First-principles data

amorphous Si3N4 surface terminated with 4.3 NH2 and 4.3 NH per nm², etch step (*N)2Si(OH)2 + H2O(g) + H2O(g) → (*N)Si(OH)3 + *NH + H2O(g) (H2O breaking the Si-N back bond, with a second H2O as the proton's relay; once the site has reacted with 1 H2O), central Si with r(Si–O) = 1.63, 1.66 Å and r(Si–N) = 1.75, 1.79 Å before reaction, scissile bond 1.75 Å, A_cell = 1.16 nm² / RPBE//r2SCAN+rVV10 (remark: not checked against measurements; one patch of a glass that a learned potential made; one site of one small amorphous model; the surface is metastable, as it has a lower form) / co-adsorption energy of both molecules before reaction (negative if bound): -0.40 eV / reaction energy (from the separated reactants to the separated products, at the best site found): -0.86 eV
the reaction SiCl2I2* → SiCl2I* + I* on Ni/Si-terminated NiSi(010) (axes b < a < c) / harmonic transition-state theory on rev-vdW-DF2 (remark: this method missed its lab check on barriers) / log10 of the forward rate constant in s⁻¹ (200 °C): 10.8 / log10 of the forward rate constant in s⁻¹ (300 °C): 11.1 / log10 of the forward rate constant in s⁻¹ (400 °C): 11.4 / log10 of the backward rate constant in s⁻¹ (300 °C, per site at unit coverages): -1.4 / log10 of the reaction probability per collision from the gas (300 °C): 0.0
Ga1 In1 O4 Zn1 (space group P2/m), (Sn_In–N_O) defect complex, with cation ordering, the In site having 6 O at 2.19 Å on average and the O site 1 Ga + 3 In at 2.15 Å on average, spin moment 1 μB at charge +3 and 2 μB at charge +2, metastable form taken at charge +2 / DFT-r2SCAN (remark: it has rearranged away from the named sites; one charge is never the lowest (negative U); the pair isn't bound at some charges; one vibration describes it poorly; from an extrapolated curve; such barriers missed their lab check, and real ones can be far lower) / classical capture barrier from the configuration-coordinate curves (electron capture at charge +3): 0.27 eV / Marcus capture barrier (electron capture at charge +3): 0.22 eV / Marcus capture barrier (hole capture at charge +2): 0.07 eV
amorphous oxide with a metal composition of In:Ga:Zn = 1:1:2, O atom (bonded to 3 In and 1 Zn at 2.09 to 2.15 Å), pristine, quenched model 8 / LAK on r2SCAN geometries (remark: such values missed their lab check; a learned potential made the glass) / quadrupole coupling C_Q of ¹⁷O: 2.64 MHz
bare Cu2O(111), reaction ZnEt2 → ZnEt* + Et* (dissociative adsorption), 1.24 nm² supercell / rev-vdW-DF2//r2SCAN+rVV10 (remark: not checked against measurements; the reference surface relaxed to a lower form) / reaction energy (from the separated reactants to the product): -1.16 eV / reaction energy (from the separated reactants to the product, at the best site found): -1.46 eV
Ge(100)-(2×1):H with one H per dimer atom, etch step (*Ge)2(*GeH)Ge(CH3) + H2O(g) → (*Ge)2Ge(CH3)(OH) + *GeH2 (H2O breaking the Ge-Ge dimer bond), 1.28 nm² surface cell / transition-state theory on r2SCAN+rVV10 (remark: this method missed its lab check on barriers) / log10 of the rate of crossing the barrier in s⁻¹ (from the gas at 1 Torr, per free site, 25 °C): -17.4 / log10 of the rate of crossing the barrier in s⁻¹ (from the gas at 1 Torr, per free site, 250 °C): -8.9 / log10 of the rate of crossing the barrier in s⁻¹ (from the gas at 1 Torr, per free site, 600 °C): -4.2 / log10 of the rate constant of crossing the barrier in s⁻¹ (from the adsorbed state, 25 °C): -11.6 / log10 of the rate constant of crossing the barrier in s⁻¹ (from the adsorbed state, 250 °C): -1.9
α-cristobalite SiO2(101) with 4.9 single silanols per nm², loss peak (mostly the O-H stretch of weakly hydrogen-bonded OH bonded to Si; the higher in wavenumber of 2 such) in the infrared difference spectrum (after less before, reacting groups only, field normal to the surface, 20 cm-1 line width) of the step O-H* + SiMe3(NC4H8) → O-SiMe2(NC4H8)* + CH4, 1.6 nm² cell / r2SCAN+rVV10 (remark: not checked against measurements; the product may have lower forms) / infrared intensity lost (per cell, as that of one line of the same height): 8.4 km/mol
amorphous oxide with a metal composition of In:Ga:Zn = 1:1:4, Zn atom (bonded to 3 O; to 4 O without the defect; 2.24 Å from the defect) at an O vacancy (charge 0; the missing O was bonded to 1 Ga and 2 Zn; nearest metals Ga at 1.5 Å, Zn at 1.7 Å, Zn at 2.2 Å, Zn at 3.1 Å and Zn at 3.2 Å) / DFT-r2SCAN (remark: such values missed their lab check; a learned potential made the glass) / quadrupole coupling C_Q of ⁶⁷Zn: 39.7 MHz / field-gradient asymmetry η: 0.58
α-Al2O3 (0001) (hydroxylated, bridging OH: 15.3 nm⁻²), C atom (in a molecule with no bond to the surface; bonded to 3 H and N; one of 6 alike) of intact adsorbed SiH(NMe2)3, coverage 0.73 × 10¹⁴ cm⁻² / PBEsol ΔSCF on r2SCAN+rVV10 geometries (remark: its lab check passed, but had no case like this) / core-level C 1s binding energy (from the vacuum level of the adsorbate-free surface, calibrated to one measured line): 289.71 eV
amorphous In-Zn oxide (In:Zn = 2:1), In atom (with a share of the trapped electrons; neighbours O at 2.14, 2.21, 2.22 and 2.32 Å; nearest metal In at 2.97 Å; 3.24 Å from the defect) at interstitial H (charge -1; as a hydroxyl; nearest metals Zn at 2.5 Å, Zn at 2.6 Å, In at 2.7 Å, In at 2.8 Å and In at 2.9 Å) / DFT-r2SCAN (remark: a learned potential made the glass; metals trap two of the electrons, and in HSE06 such forms are almost never as stable as charge +1; includes a lasting rearrangement of the glass) / gain of s electrons in the atom's sphere (relative to the same atom without the defect): 0.09
Hf0.5Zr0.5O2, tetragonal, S.G. P42/nmc, cation sites 9.38% Al and 9.38% V, σ = 0, single SQS configuration, Hf13Zr13Al3V3O64 / DFT-r2SCAN (remark: not checked against measurements; the tetragonal cell is distorted, and is tetragonal only on average) / shortest edge of the pseudocubic cell: 5.024 Å / middle edge of the pseudocubic cell: 5.049 Å / longest edge of the pseudocubic cell: 5.281 Å
hydrolysis of the Si–O bond of Si(CH3)3-OH (a low-k organosilicate cluster model) in aqueous solution, 3 additional explicit water molecules, pure water, direct pathway without an adduct / B3LYP-D4/C-PCM (remark: this method missed its lab check) / Gibbs energy rise at 25 °C (between the two points that set ωB97M-V's barrier): 157.3 kJ/mol
Ce_Zn-doped MgZnO2 (Pmc21) at 6.25% site fraction, 1.3×10²¹ Ce/cm³, non-SOC calculation, ordered alloy host at its undoped r2SCAN lattice constants, periodic neutral impurity array / HSE06 on r2SCAN geometries (remark: this method missed its lab check) / rise of the absorption edge (undoped host with as many electrons in rigid bands): 1.117 eV / optical effective mass (undoped host with as many electrons in rigid bands): 0.488 m_e / unscreened plasma energy (undoped host with as many electrons in rigid bands): 1.93 eV
hydroxylated bixbyite In2O3(111), with 3.4 bridging OH per nm², Ga atom (in C4H10Ga; bonded to 2 C, and to 2 O of the surface) of the adsorbed product of the step O-H* + GaEt3 → O-GaEt2* + C2H6, coverage 0.56 per nm² / r2SCAN on r2SCAN+rVV10 geometries (remark: the product may have lower forms) / Bader charge of Ga (ground state): 1.46 e / Bader charge of Ga (with the core hole, counting its charge): 1.76 e / adsorbate's gain of Bader electrons with the core hole (which overstates the charge transfer): 0.26
HfO2(-111) (monoclinic, hydroxylated, terminal OH 2.3/nm², bridging OH 2.3/nm²), band of the bend of OH bonded to Al and Hf (the higher in wavenumber of 2 such; one mode per cell) at the reacting site after the step O-H* + AlEt3 → O-AlEt2* + C2H6, cell area 1.3 nm² / DFT-PBEsol (remark: not checked against measurements; the product may have lower forms) / infrared intensity (per cell, field normal to the surface): 49 km/mol
reaction Ir(EtCp)(cod)* → Ir(cyclo[C(CHCH3)CHCHCHCH])(cod)* + H* on Ir(211) precovered with 7.7 O per nm², 1.82 nm² cell, cod: 1,5-cyclooctadiene / harmonic transition-state theory on optB88-vdW//rev-vdW-DF2 (remark: the same calculation in rev-vdW-DF2 missed its lab check on clean surfaces' barriers; may be too fast, as any rise to the separated fragments isn't counted) / log10 of the forward rate constant in s⁻¹ (200 °C): 0.4 / log10 of the forward rate constant in s⁻¹ (300 °C): 2.6 / log10 of the forward rate constant in s⁻¹ (400 °C): 4.2